DFT results

Formula; Case; Method; Remark; Trap energy E_T − E_V for the +3/+1 transition, with respect to the GaN valence band [eV]
N vacancy with added H and F near the interface of Si3N4 on the polar faces of GaN; interface 1, GaN (0001) (Ga face)/amorphous Si3N4, d = 1.2 Å into the Si3N4; HISS; "one site in one model; the same calculation in HSE06 missed its lab check"; 1.73